First-principles data

hybrid DFT (HSE06) predicts that the oxygen-magnesium pair (O_C–Mg_C) in diamond (C) (charge 0, spin 1, about Cs symmetry, nucleus: C with 4 C at 1.53 to 1.55 Å, 6.61 Å from the atom with the most spin) (remark: the ground state is unsure) has a smallest-magnitude principal component of the carbon-13 HFC tensor of 9.82 MHz, an intermediate-magnitude principal value of the ¹³C hyperfine tensor of 9.97 MHz, a largest-magnitude principal value of the ¹³C hyperfine tensor of 16.5 MHz and a core-polarization correction to the ¹³C Fermi-contact hyperfine coupling of -2.17 MHz.

hybrid DFT (HSE06) gives a calcium-on-silicon substitution in 4H-SiC (4H polytype, charge -1, spin 1/2, on the quasi-cubic site of Si, about Cs symmetry, nucleus: C with 4 Si at 1.87 to 1.89 Å, 2.91 Å from the atom with the most spin, mean of 2 alike) a smallest-magnitude principal component of the carbon-13 HFC tensor of 1.68 MHz, an intermediate-magnitude principal value of the ¹³C hyperfine tensor of 1.94 MHz, a largest-magnitude principal value of the ¹³C hyperfine tensor of 6.91 MHz and a core-polarization correction to the ¹³C Fermi-contact hyperfine coupling of -1.31 MHz.